## CaGe4O9 (No. 5), +1% biaxial strain parallel to (010), zero out-of-plane strain
GGA-PBEsol results
remark: without LO-TO splitting
highest zone-center phonon: 848 cm-1

## RuWO4 (I41md)
AM05 results
remark: doubtful: it includes the strain energy of another functional's geometry
energy of mixing from RuO2 and WO2 in the P42/mnm structure: -114.0 meV/atom